First-principles data

- BaVS$_2$O$_8$ in R$\bar{3}$: r2SCAN+U Bader volume averaged over Ba sites 23.6 Å³, Bader volume averaged over V sites 10.4 Å³, Bader volume averaged over S sites 3.4 Å³, Bader volume averaged over O sites 14.3 Å³